{"formula": "ordered Sc0.6Al0.4N", "sg": "R-3m", "case": "Sn-on-Al substitution (Sn_Al), substituted fraction x = 1/8", "xc": "PBEsol", "lattice parameter a [angstrom]": 3.075, "cell length c [angstrom]": 37.46, "average distance from the dopant site to its 6 nearest neighbors [angstrom]": 2.172, "change in average atomic volume [%]": 1.795}
{"formula": "ordered In0.5Ga0.5P(11-20)", "sg": "P3m1", "case": "film thickness 6.0 Å", "xc": "r2SCAN", "remark": "doubtful: it includes the strain energy of another functional's geometry", "E_surf [J/m²]": 0.7}
{"formula": "CoNiGe2", "sg": "Pmc21", "case": "(010) surface, 11.9 Å film", "xc": "PBE", "E_surf [J/m²]": 1.8}
{"formula": "SnSiC2", "sg": "P3m1", "case": "neutral Si vacancy (site 1 of 3), 36-atom cell", "xc": "PBE", "remark": "doubtful: the moment doesn't fit the electron count, so bands are partly filled on this k-mesh", "theoretical HOMO-LUMO gap [eV]": 0.000}
{"formula": "inverse Heusler Mn2CoAl", "sg": "F-43m", "case": "(110) surface, 4.0 Å film", "xc": "PBE", "net magnetic moment μ [μB per atom]": 2.1}
{"formula": "ordered In0.25Ga0.25Al0.5As0.25Sb0.75", "sg": "Pm", "xc": "PBEsol", "speed of sound (longitudinal, polycrystalline) [km/s]": 4.243, "polycrystalline transverse sound velocity [km/s]": 2.340, "elastic Debye temperature θD [K]": 253.8}
{"formula": "layered hexagonal AlN", "sg": "P63/mmc", "case": "(0001) surface, 14.6 Å film", "xc": "PBE", "electron affinity χ [eV]": 2.0, "measured": "AlN (P63mc): electron affinity 1.9 eV"}
{"formula": "PdSr2O3", "sg": "Immm", "case": "neutral Pd monovacancy (V_Pd), 30-atom supercell at +3.6% (001) epitaxial strain", "xc": "vdW-DF", "remark": "doubtful", "total spin magnetic moment of the cell [Bohr magnetons]": 2, "maximum site-projected spin moment [Bohr magnetons]": 0.272}